## the reaction cyclo[C(CH2CH3)(SiH)CHCHCHCH]* → (EtCp)* + SiH* on Si-terminated CoSi2(111)
r2SCAN+rVV10//rev-vdW-DF2 results
remark: the same calculation in rev-vdW-DF2 missed its lab check; the barrier may be too low, as DFT didn't follow the whole path
ETS − EIS, with the adsorbed reactant as initial state: 0.69 eV